CsIr4Al3Si (P4/nmm) / HSE / computed band-gap energy: 0.0 eV
Mn7C3 (Pnma) / r²SCAN / computed band-gap energy: 0.0 eV
Ca2Pd3O5 (Cmmm) / HSE / computed band-gap energy: 1.0 eV
Rh2Mo3O12 (R-3) / HSE / computed band-gap energy: 3.1 eV
W3Se2S4 (Cm) / HSE / computed band-gap energy: 1.5 eV
GeSi2P4 (I4/m) / HSE / computed band-gap energy: 1.8 eV
BaPdS2 (Cmcm) / HSE06 with spin-orbit coupling / computed band-gap energy: 1.3 eV
NaLa12Sn2VO24 (P1) / HSE / computed band-gap energy: 3.2 eV